{"compound": "H located at the Σ7 (321)[-111] symmetrical tilt grain boundary in body-centred cubic Mo", "system": "one solute atom per 0.93 nm²", "method": "r²SCAN", "remark": "not checked against measurements", "free-surface segregation energy from an interstitial site in bulk Mo (negative if bound) (solute at its most stable site on either fracture surface) [eV]": -1.48}